Computed values

1. TaW7 [P-4m2], neutral V_W defect (site 1 of 3), in the tungsten-rich limit, using a cell of 32 atoms: SOGGA11 (remark: doubtful: it includes the strain energy of another functional's geometry) defect formation energy 3.33 eV